Na₂YScSe₄ (P2/m) was studied in DFT (PBEsol), where its volume equals 23.7 Å3/atom.
Within DFT (PBEsol), the (11-20) surface of Sc4RhAu2Ag (R-3m) (7.1 Å film) is found to have a WF of 3.60 eV.